Within PET-OMat-S (machine-learned potential), Cu substituting for Pd in Pd2P (Fm-3m) (1 in 16) is found to have a substitutional energy of 0.67 eV.

Within TM, a Hg dopant on a Ga site (Hg_Ga) in LaPdGa (P-6m2) (1 in every 12 substituted) (remark: doubtful: it includes the strain energy of another functional's geometry) is found to have a substitutional energy of 0.47 eV.

Within PET-OMAD-S (machine-learned potential), Ga substituting for Al (site 1 of 3) in Ca2MgAu3Al4 (C222) (1 in 12) is found to have a substitutional energy of 0.23 eV.

Mo substituting for Ir in NbIr (P4/mmm) (1 in 16) was studied in PBEsol (remark: doubtful), where its substitutional energy equals 1.87 eV.

Within PBEsol, Mg substituting for Ge (site 1 of 2) in Ge (P43212) (1 in 48) is found to have a substitutional energy of 1.05 eV.

Within LDA, I substituting for Br (site 1 of 3) in K2CuBr3 (Pnma) (1 in 24) (remark: doubtful: it includes the strain energy of another functional's geometry) is found to have a substitutional energy of 0.56 eV.

Within r2SCAN+D3(BJ)-ATM, C substituting for N (next to 1 Al and 3 Ga) in Ga3AlN4 (Pmm2) (1 in 16) is found to have a substitutional energy of 4.11 eV.

A Bi dopant on a S site (Bi_S) (next to 3 Ga) in ordered Ga0.875Al0.125Se0.75S0.25 (P3m1) (1 in every 6 substituted) was studied in r2SCAN+D3(BJ), where its substitutional energy equals 2.65 eV.

Within HSE06, an Au dopant on a Nb site (Au_Nb) in Nb2AlC MAX phase (1 in every 16 substituted) is found to have a substitutional energy of 3.43 eV.

A Ta dopant on a Sr site (Ta_Sr) in SrHgPb (Cmc21) (1 in every 8 substituted) was studied in r2SCAN, where its substitutional energy equals 5.19 eV.

A F dopant on an O site (F_O) (3-fold site) in LiAlSi2O6 (C222) (1 in every 18 substituted) was studied in HSE06 (remark: doubtful: it includes the strain energy of another functional's geometry), where its substitutional energy equals 3.92 eV.

Within r2SCAN, Ge substituting for Al in AlSBr (C2/m) (1 in 12) (remark: doubtful: it includes the strain energy of another functional's geometry) is found to have a substitutional energy of 3.30 eV.

Within HSE06, a W dopant on a vanadium site (W_V) in Ti3VC2N2 (P4/mmm) (1 in every 4 substituted) is found to have a substitutional energy of 1.36 eV.

Within MACE-MPA-0 (machine-learned potential), a Se dopant on a P site (Se_P) in CaZn2P2 (P-3m1) (1 in every 12 substituted) is found to have a substitutional energy of -0.47 eV.

Within HSE06, an In dopant on a Si site (In_Si) in Mg2SiO4 (P-3m1) (1 in every 6 substituted) (remark: doubtful: it includes the strain energy of another functional's geometry) is found to have a substitutional energy of 8.32 eV.

Li substituting for Ag (site 1 of 3) in Ba2Ag4Zn3Ga (C222) (1 in 12) was studied in r2SCAN+SOC (remark: doubtful: it includes the strain energy of another functional's geometry), where its substitutional energy equals 0.17 eV.